Simulation summary

MACE-MPA-0 (machine-learned potential) run on ScGaAl intermetallic [P4/nmm] (remark: without LO-TO splitting) finished: highest Γ-point phonon frequency = 279 cm^-1
DFT-r2SCAN run on K6OPo2 [P-3m1] (remark: without LO-TO splitting) finished: highest Γ-point phonon frequency = 285 cm^-1
SevenNet-0 (machine-learned potential) run on SrPb2F6 (strontium lead fluoride) [Immm] (remark: without LO-TO splitting) finished: highest Γ-point phonon frequency = 301 cm^-1
DFT-PBEsol run on MgScIrRh [F-43m] (remark: without LO-TO splitting) finished: highest Γ-point phonon frequency = 316 cm^-1
DFT-r2SCAN run on Ag2P2O7 [C2/m], shear strain of +2.25% between the [001] and [010] directions (remark: without LO-TO splitting) finished: highest Γ-point phonon frequency = 1111 cm^-1
DFT-HSE06 run on GaPSSe3 [P1], lattice parameters set to GaAsSSe3 values (remark: without LO-TO splitting) finished: highest Γ-point phonon frequency = 514 cm^-1
PBEsol+D3(BJ)-ATM+SOC run on NaAgPo [P4/nmm] (remark: without LO-TO splitting) finished: highest Γ-point phonon frequency = 163 cm^-1
MACE-MPA-0 (machine-learned potential) run on ordered In1.5Ga0.5O3 [R3] (remark: without LO-TO splitting) finished: highest Γ-point phonon frequency = 585 cm^-1
HSEsol run on BaMgPdCd intermetallic [R3m] (remark: without LO-TO splitting) finished: highest Γ-point phonon frequency = 253 cm^-1
SevenNet-l3i5 (machine-learned potential) run on Zn2Sn2S3Se [Cm] (remark: without LO-TO splitting) finished: highest Γ-point phonon frequency = 286 cm^-1
DFT-r2SCAN run on CaMg2PAs [P3m1] (remark: without LO-TO splitting) finished: highest Γ-point phonon frequency = 312 cm^-1
DFT-r2SCAN run on InGaAsSb [Pmm2], uniaxial strain ε = -3% along [100] (remark: without LO-TO splitting) finished: highest Γ-point phonon frequency = 243 cm^-1
PBEsol+D3(BJ) run on GeF4 (germanium(IV) fluoride) [I-43m] (remark: without LO-TO splitting) finished: highest Γ-point phonon frequency = 713 cm^-1
DFT-r2SCAN run on MgWSe4 (magnesium tungsten selenide) [P2/c] (remark: without LO-TO splitting) finished: highest Γ-point phonon frequency = 274 cm^-1
DFT (LDA) run on ordered Sn0.4Ge0.2Si0.4 [R-3m] (remark: without LO-TO splitting) finished: highest Γ-point phonon frequency = 404 cm^-1
DFT (LDA) run on Cs2AlH5 [P4/mmm] (remark: without LO-TO splitting) finished: highest Γ-point phonon frequency = 1484 cm^-1